Computed values

RPBE predicts that Y3Pd3Ga8(001) surface (Immm) (remark: on (001), nearest to Ga) has a final-state energy EFS for H2 dissociation (adjacent fragments, RPBE) of -0.22 eV.